First-principles data

1. the gas-phase reaction InMe2(NiPr2) → InHMe2 + iPrN=CMe2: CCSD(T)//PBE0-D3(BJ) (remark: not checked against measurements) HTS − H_reactants at 298 K, single step 121.1 kJ/mol
2. gas-phase reaction between MoO2Br2 and Si2H6 yielding the addition product MoO(SiH3O)(SiH3)Br2: PW6B95-D3(BJ)//ωB97X-D3(BJ) (remark: not checked against measurements) ΔH‡(298 K) relative to separated reactants on the singlet surface 118.2 kJ/mol
3. the gas-phase addition MoOCl4 + NH3 → Mo(NH2)(OH)Cl4: PW6B95-D3(BJ)//ωB97X-D3(BJ) (remark: not checked against measurements) ΔH‡(298 K) relative to separated reactants on the singlet surface 145.6 kJ/mol
4. gas-phase reaction cyclo[CH2CH2CH2CH2CH2CH2CH2CH2] → cyclo[CH2CH2CH2CH2CH2CH2CHCH] + H2: ωB97M(2)//PBE0-D3(BJ) (remark: the same calculation in ωB97M-V missed its lab check on main-group barriers) transition-state enthalpy relative to reactants at 298 K, one step 486.1 kJ/mol
5. gas-phase reaction SnEt4 + H2S → SnEt3(SH) + C2H6: PBE0-D3(BJ) (remark: not checked against measurements; the barrier from the reactants' complex may be much higher) enthalpy of activation at 298 K (one step, relative to separated reactants) 117.7 kJ/mol, Eyring activation entropy of one step at 298 K and 1 bar, with separated reactants as reference -153 J/(mol K)
6. the gas-phase reaction Ta(CH3)3Cl2 → Ta(CH2)(CH3)Cl2 + CH4: r2SCAN-D4//PBE0-D3(BJ) (remark: the same calculation in ωB97M-V missed its lab check on main-group barriers) transition-state enthalpy relative to reactants at 298 K, one step 152.2 kJ/mol
7. gas-phase reaction Al(CH3CH(CH2)CH3)3 → AlH(CH3CH(CH2)CH3)2 + CH3C(CH2)CH3: RPBE//PBE0-D3(BJ) (remark: the same calculation in ωB97M-V missed its lab check on main-group barriers) transition-state enthalpy relative to reactants at 298 K, one step 90.7 kJ/mol
8. gas-phase reaction Al(CH3CH(CH3)O)(CH3)2 + SiH(NH2)3 → AlH(CH3CH(CH3)O)(CH3) + Si(CH3)(NH2)3, second reactant: a molecular model of a hydride on nitride; surface modeled: silicon nitride: PBE0-D3(BJ)//ωB97X-D3(BJ) (remark: not checked against measurements; another of the model's groups binds in the highest saddle, which may lie too low) ΔH‡(298 K) relative to separated reactants on the singlet surface 27.1 kJ/mol
9. gas-phase reaction Al(acac)I2 → Al(CH3)I2 + CH3C(O)CHCO, acac: acetylacetonate: RPBE//PBE0-D3(BJ) (remark: the same calculation in ωB97M-V missed its lab check on main-group barriers; the saddle lies below the separated products; a bond opens before this saddle, over an unknown barrier) transition-state enthalpy relative to reactants at 298 K, one step 253.3 kJ/mol
10. the gas-phase reaction RuCpEt(CO)2 + NH3 → RuCp(NH2)(CO)2 + C2H6: ωB97M-V//PBE0-D3(BJ) (remark: not checked against measurements; the barrier from the reactants' complex may be much higher) enthalpy of activation at 298 K (one step, relative to separated reactants) 253.9 kJ/mol, one-step free-energy barrier at T = 298 K and p = 1 bar, measured from the isolated reactants 296 kJ/mol, one-step free-energy barrier at T = 500 K and p = 1 bar, measured from the isolated reactants 326 kJ/mol, one-step free-energy barrier at T = 700 K and p = 1 bar, measured from the isolated reactants 355 kJ/mol
11. the gas-phase abstraction Cu(iPr-amd) + OH → Cu(CH3CH(CH2)NC(CH3)NCH(CH3)CH3) + H2O, iPr-amd: N,N'-diisopropylacetamidinate: PW6B95-D3(BJ)//ωB97X-D3(BJ) (remark: the same calculation in ωB97M-V missed its lab check on activation energies) 298 K activation enthalpy for the doublet channel measured from the separated-reactant asymptote -91.2 kJ/mol
12. gas-phase oxidative addition of SiH2Cl2 to Ir(CH2CHCH2)(CO)2 to form IrH(CH2CHCH2)(SiHCl2)(CO)2: r2SCAN-D4//ωB97X-D3(BJ) (remark: the same calculation in ωB97M-V missed its lab check on activation energies) ΔH‡(298 K) relative to separated reactants on the singlet surface -5.7 kJ/mol
13. the gas-phase ligand exchange InCl3 + SiH2Cl2 → InHCl2 + SiHCl3: CCSD(T)//ωB97X-D3(BJ) (remark: not checked against measurements; its basis overbinds saddles with such heavy atoms, so the barrier is probably too low) ΔH‡(298 K) relative to separated reactants on the singlet surface 69.2 kJ/mol
14. gas-phase reaction Rh(MeCp)(cod) + NH3 → Rh(NH2)(cod) + MeCpH, cod: 1,5-cyclooctadiene: CCSD(T)//PBE0-D3(BJ) (remark: not checked against measurements; the saddle lies below the separated products; the barrier from the reactants' complex may be much higher) enthalpy of activation at 298 K (one step, relative to separated reactants) 155.1 kJ/mol
15. gas-phase reaction InMe2(NiPr2) → InMe2(NHiPr) + propene: PBE0-D3(BJ) (remark: not checked against measurements) HTS − H_reactants at 298 K, single step 260.0 kJ/mol, ΔS‡ (298 K, 1 bar), one step 0 J/(mol K)
16. gas-phase reaction Al(CH3)3 + Si(NH2)4 → Al(NHSi(NH2)3)(CH3)2 + CH4, second reactant: a molecular model of an amino group; surface modeled: silicon nitride: PBE0-D3(BJ)//ωB97X-D3(BJ) (remark: not checked against measurements) ΔH‡(298 K) relative to separated reactants on the singlet surface -2.1 kJ/mol
17. gas-phase reaction CoF2 + H2 → CoHF + HF: CCSD(T)//PBE0-D3(BJ) (remark: not checked against measurements; the saddle lies below the separated products; the program warned about an electronic state; oxidative addition wasn't searched) enthalpy of activation at 298 K (one step, relative to separated reactants) 74.5 kJ/mol
18. vapor-phase conversion of SnCl4 and Si2H6 into SnHCl3 and SiH3SiH2Cl by exchange of ligands: ωB97M-V//ωB97X-D3(BJ) (remark: not checked against measurements) ΔH‡(298 K) relative to separated reactants on the singlet surface 127.6 kJ/mol
19. gas-phase reaction SiHMe(OEt)2 + HF → SiHMeF(OEt) + EtOH: r2SCAN-D4//PBE0-D3(BJ) (remark: not checked against measurements; the barrier from the reactants' complex may be much higher) enthalpy of activation at 298 K (one step, relative to separated reactants) 35.9 kJ/mol
20. gas-phase reaction Se(NEtMe)2 + H2O → Se(NEtMe)(OH) + HNEtMe: ωB97M(2)//PBE0-D3(BJ) (remark: not checked against measurements; the barrier from the reactants' complex may be much higher) enthalpy of activation at 298 K (one step, relative to separated reactants) 122.8 kJ/mol
21. the gas-phase reaction SiCl3(CH2CH2CH3) + cyclo[OSiH2OSiH2] → SiCl2(CH2CH2CH3)(OSiH2OSiH2Cl), second reactant: a molecular model of a siloxane ring of two Si; surface modeled: silica: PBE0-D3(BJ)//ωB97X-D3(BJ) (remark: not checked against measurements) ΔH‡(298 K) relative to separated reactants on the singlet surface 29.5 kJ/mol
22. gas-phase reaction ZnCl(NHiPr) → ZnCl(NH2) + propene: r2SCAN-D4//PBE0-D3(BJ) (remark: not checked against measurements) HTS − H_reactants at 298 K, single step 250.8 kJ/mol
23. gas-phase reaction GeMe3(NMe2) → GeHMe3 + MeN=CH2: r2SCAN-D4//PBE0-D3(BJ) (remark: not checked against measurements) HTS − H_reactants at 298 K, single step 318.7 kJ/mol
24. gas-phase reaction HMe-amd → CH3NC(CH3)NCH2 + H2, HMe-amd: N,N'-dimethylacetamidine: optB88-vdW//PBE0-D3(BJ) (remark: the same calculation in ωB97M-V missed its lab check on main-group barriers) transition-state enthalpy relative to reactants at 298 K, one step 272.7 kJ/mol
25. gas-phase reaction GaMe2(StBu) → GaMe2(SH) + Me2C=CH2: r2SCAN-D4//PBE0-D3(BJ) (remark: not checked against measurements) HTS − H_reactants at 298 K, single step 203.7 kJ/mol
26. gas-phase reaction C6H5NH2 + SiH(OSiH3)3 → H2 + Si(OSiH3)3(NHC6H5), second reactant: a molecular model of a hydride; surface modeled: silica: PW6B95-D3(BJ)//ωB97X-D3(BJ) (remark: not checked against measurements) ΔH‡(298 K) relative to separated reactants on the singlet surface 139.7 kJ/mol
27. gas-phase reaction SiH3I → SiHI + H2: r2SCAN-D4//PBE0-D3(BJ) (remark: the same calculation in ωB97M-V missed its lab check on main-group barriers) transition-state enthalpy relative to reactants at 298 K, one step 230.1 kJ/mol
28. gas-phase reaction SiHMe3 + NH3 → SiHMe2(NH2) + CH4: PBE0-D3(BJ) (remark: not checked against measurements; the barrier from the reactants' complex may be much higher) enthalpy of activation at 298 K (one step, relative to separated reactants) 197.0 kJ/mol, Eyring activation entropy of one step at 298 K and 1 bar, with separated reactants as reference -135 J/(mol K)
29. vapor-phase conversion of SiF4 and Zn(C2H5)2 into SiF3CH2CH3 and Zn(C2H5)F by exchange of ligands: PBE0-D3(BJ)//ωB97X-D3(BJ) (remark: not checked against measurements) ΔH‡(298 K) relative to separated reactants on the singlet surface 75.1 kJ/mol
30. protolysis reaction WCl5(g) + (CH3)3CNH2(g) → W((CH3)3CNH)Cl4(g) + HCl(g): ωB97M-V//ωB97X-D3(BJ) (remark: this method missed its lab check on activation energies; strong spin-orbit coupling is left out) 298 K activation enthalpy for the doublet channel measured from the separated-reactant asymptote 10.2 kJ/mol
31. gas-phase reaction Cu(dmap)2 → CuH(dmap) + CH3N(CH3)CH2C(CH3)O, dmap: 1-dimethylamino-2-propoxide: PBE0-D3(BJ) (remark: the same calculation in ωB97M-V missed its lab check on main-group barriers; the saddle lies below the separated products) transition-state enthalpy relative to reactants at 298 K, one step 143.2 kJ/mol, entropy of activation at 298 K and 1 bar for a single step 7 J/(mol K)
32. reaction Si(CH3)4(g) + Si2H6(g) → CH3Si(CH3)2SiH3(g) + SiH3CH3(g): CCSD(T)//ωB97X-D3(BJ) (remark: not checked against measurements) ΔH‡(298 K) relative to separated reactants on the singlet surface 358.8 kJ/mol